{"formula": "Zn₂Ni₅FeC₂", "sg": "I4/mmm", "xc": "PET-OMat-S (machine-learned potential)", "volume [Å³/atom]": 11}
{"formula": "Pt₂K₄Se₃S", "sg": "C2", "xc": "HISS", "remark": "doubtful: it includes the strain energy of another functional's geometry", "energy of mixing from K2PtSe2 and K2PtS2 in the Immm structure [meV/atom]": 4.893}
{"formula": "MgLaCu2P2", "sg": "P-3m1", "xc": "r2SCAN", "remark": "without LO-TO splitting", "highest zone-center phonon frequency [cm-1]": 309}
{"formula": "SnCr₂MgO₆", "sg": "R3", "xc": "TASK", "net magnetic moment [μB/atom]": 0.6}
{"formula": "PtBr₃I", "sg": "C2/m", "xc": "PET-OMAD-S+D3(BJ) (machine-learned potential)", "volume [Å³/atom]": 25}
{"formula": "MgIn2GeN4", "sg": "I-4", "xc": "HSE06", "calculated smallest direct gap [eV]": 1.992}
{"formula": "AlAg₂La", "sg": "Fm3̄m", "xc": "WC", "density of states within about 0.2 eV of the Fermi level [states/eV per atom]": 0.430, "mean Fermi velocity [10⁵ m/s]": 5.386}
{"formula": "Zn₃HgSe₃Te", "sg": "Pmm2", "xc": "HISS", "volume [Å³/atom]": 26}
{"formula": "Cd₇S₄Te₃", "sg": "R3m", "xc": "r2SCAN", "remark": "doubtful: the gap is so narrow that the bands may be inverted", "hole mass (harmonic mean over directions) [m_e]": 0.239}
{"formula": "Ga₂Mo₃HfC₂", "sg": "P3m1", "xc": "PBEsol", "formation energy [eV/atom]": -0.4}
{"formula": "ordered GaAs₀.₆Sb₀.₄", "sg": "I4̄m2", "case": "in the unit cell of In₅As₃Sb₂", "xc": "revPBE0", "calculated band gap [eV]": 0.5, "experiment": "GaAs0.6Sb0.4 (alloy, F-43m): band gap 0.95 eV (298 K, E0 transition; flash-evaporated films and bulk samples, optical measurement)"}
{"formula": "InAg₂Au₂", "sg": "C2/m", "xc": "PBEsol", "volume [Å³/atom]": 18}
{"formula": "PbMgP₂O₈", "sg": "C2/m", "xc": "r2SCAN", "hole mass (harmonic mean over directions) [m_e]": 2.073}
{"formula": "Cd₃PBrI₂", "sg": "Pm", "xc": "CHGNet 0.3.0 (machine-learned potential)", "volume [Å³/atom]": 37}
{"formula": "TiVNi", "sg": "I4mm", "xc": "PBEsol", "lowest optical phonon at the zone centre (negative if imaginary) [cm⁻¹]": 166.2}
{"formula": "Al₂PdAg", "sg": "Fm3̄m", "xc": "AM05", "remark": "doubtful", "mean Fermi velocity [10⁵ m/s]": 12.65}
{"formula": "CuAl6Si2", "sg": "P-62m", "xc": "PBEsol", "bulk modulus [GPa]": 95}
{"formula": "Y₄SeS₃Cl₄", "sg": "Fmm2", "xc": "rVV10", "formation energy [eV/atom]": -2.3}
{"formula": "NaAgGa2Te4", "sg": "I-4", "xc": "PET-OMat-S (machine-learned potential)", "remark": "without LO-TO splitting", "highest zone-center phonon frequency [cm-1]": 195}
{"formula": "GaIn₂YN₄", "sg": "P3m1", "xc": "PBEsol", "hole mass (harmonic mean over directions) [m_e]": 0.541, "shear modulus (Hill average) [GPa]": 42.83, "Young's modulus (Hill average) [GPa]": 116.2, "elastic constant C11 [GPa]": 206.4, "elastic constant C12 [GPa]": 97.36}
{"formula": "PdTl₂Cl₃Br", "sg": "Amm2", "xc": "PBEsol", "volume [Å³/atom]": 30}
{"formula": "cuprite Cu₂O", "case": "+3% biaxial (110) strain at constant perpendicular cell length", "xc": "rigid-ion Morse (force field)", "energy relative to the unstrained cell [meV/atom]": 15.30, "mean in-plane stress, positive in tension [GPa]": 5.811}
{"formula": "IrNb₃", "sg": "Pm3̄n", "xc": "LDA", "density of states within about 0.4 eV of the Fermi level [states/eV per atom]": 0.765}
{"formula": "Y2S3", "sg": "Fddd", "xc": "r2SCAN", "lowest optical phonon at the zone centre (negative if imaginary) [cm⁻¹]": 53.21}
{"formula": "NiPt", "sg": "R3̄m", "xc": "r2SCAN+rVV10", "volume [Å³/atom]": 13}
{"formula": "As₄Se₃", "sg": "R3̄m", "case": "at 1.5 GPa", "xc": "r2SCAN+D3(BJ)", "change in volume [%]": -4.077}
{"formula": "InSnI2Br", "sg": "Cm", "xc": "HSE06", "highest zone-centre vibration of the computed cell [cm⁻¹]": 166.2, "energy of mixing from InSnI3 and InSnBr3 in the C2/m structure [meV/atom]": 3.366}
{"formula": "CoInO4", "sg": "P21/c", "xc": "HSE06", "formation energy [eV/atom]": -0.8}
{"formula": "SnHgAu₂Te₄", "sg": "I4̄2m", "xc": "PBEsol", "volume [Å³/atom]": 33}
{"formula": "HgCu₂Br₃I", "sg": "P1", "xc": "r2SCAN", "formation energy [eV/atom]": -0.5}
{"formula": "Zr3ON", "sg": "R-3", "xc": "SOGGA", "formation energy [eV/atom]": -1.9}
{"formula": "Sn₃Se₄Te₂", "sg": "P3̄m1", "case": "uniaxial [112̄0] strain of +0.8%", "xc": "r2SCAN+D3(BJ)", "lattice constant a [Å]": 3.918, "lattice constant c [Å]": 19.08, "density [g/cm³]": 6.037, "mean distance to the nearest neighbour [Å]": 2.773, "shortest distance from Sn to its first shell of neighbours [Å]": 2.732, "longest distance from Sn to its first shell of neighbours [Å]": 2.905}